Computed values

We ran r2SCAN on Li4NbO5 (C2/c) and found that its cell volume per atom is 9.2 A^3/atom.

When GeV2S5 (P-4m2) is calculated with r2SCAN+rVV10, the cell volume per atom is 18.5 A^3/atom.

When FePd2Ga7 (I4/mmm) is calculated with r2SCAN, the cell volume per atom is 16.5 A^3/atom.

When LaNbV2Se5 (P1) is calculated with r2SCAN+rVV10, the maximum magnetic moment on an individual atom is 2.23 Bohr magnetons and the magnetisation μ0M is 0.00 T.

When Na2Li2NiCo2W2O11 (C2) is calculated with r2SCAN+U, the bulk modulus B0 is 68 GPa.

When CdBr2Cl3 (P-1) is calculated with r2SCAN, the r2SCAN electronic dielectric constant is 3.65.

When RuAl2Sn4 (P2/m) is calculated with r2SCAN, the D_calc is 6.24 g/cm^3, the energy relative to competing phases is 343 meV atom⁻¹, the cohesion energy is 3.78 eV per atom and the electronic DOS g(EF) is 0.48 per eV per atom.

We ran PET-OMat, harmonic, on a structure that the potential relaxed and DFT didn't on SrCa2In2N4 (P21/m) and found that its lowest zone-center optical phonon frequency (MLIP, imaginary shown as negative) is 14 cm⁻¹, its MLIP highest zone-center phonon frequency without the non-analytical correction is 1536 cm⁻¹, its lowest phonon frequency at cell-doubling wavevectors from a machine-learning potential (negative if imaginary) is 7 cm⁻¹, its frequency of the most unstable phonon mode with a machine-learned interatomic potential (negative, or 0 if all modes are stable) is 0 cm⁻¹, its highest phonon frequency from a machine-learned interatomic potential is 1536 cm⁻¹ and its ⟨ωph⟩ (ML potential) is 269 cm⁻¹.

When AlTiTaN4 (Imma) is calculated with r2SCAN, the calculated minimum direct energy gap is 0.55 eV.

We ran r2SCAN+U on La2Cu2Tc3O10 (P21/c) and found that its magnetic moment per atom is 0.00 μ_B/atom.

We ran PBEsol on Cr2Ru3Al (P-3m1) and found that its ΔEf is -0.12 eV per atom.

When Sc3VO6 (R-3) is calculated with HSE06, the magnetic moment per atom is 0.20 μ_B/atom.